Compound & Space group & Case & Method & Remark & Result \\
\hline
BaMnGe & P4/nmm & (100)-oriented surface, film thickness 3.9 Å & DFT (PBE) & doubtful: this method may have relaxed the cell to another structure than the given one & average DOS within approximately ±0.2 eV of the Fermi level 0.925 states/eV per atom; spin polarisation in the vicinity of the Fermi level -14.88 %; maximum atom-resolved spin moment 3.036 μ_B \\
TlGaSeTe & P-3m1 & free-standing 2D crystal, 3-layer slab & DFT-LDA & - & average DOS within approximately ±0.2 eV of the Fermi level 0.139 states/eV per atom \\
elemental tin & Ia-3 & (110)-oriented surface, hydrogen-terminated film, 11.2 Å thick & DFT (PBE) & - & average DOS within approximately ±0.2 eV of the Fermi level 0.069 states/eV per atom \\
TiN & P63/mmc & (10-10) surface, 5.0 Å film & DFT (PBEsol) & - & average DOS within approximately ±0.2 eV of the Fermi level 0.390 states/eV per atom \\
alpha-ThSi2-type strontium disilicide & - & (110)-oriented surface, film thickness 10.9 Å & PBEsol+D3(BJ) & - & average DOS within approximately ±0.2 eV of the Fermi level 0.399 states/eV per atom \\
rocksalt cadmium(II) selenide & - & (001)-oriented surface, film thickness 17.0 Å & DFT (PBEsol) & doubtful & average DOS within approximately ±0.2 eV of the Fermi level 0.200 states/eV per atom \\
La3Pb7 & Cmmm & (100) surface, 9.5 Å film & DFT-LDA & doubtful & average DOS within approximately ±0.2 eV of the Fermi level 0.523 states/eV per atom \\
copper & Fm-3m & (110)-oriented surface, film thickness 7.5 Å & DFT-LDA & doubtful & average DOS within approximately ±0.2 eV of the Fermi level 0.291 states/eV per atom \\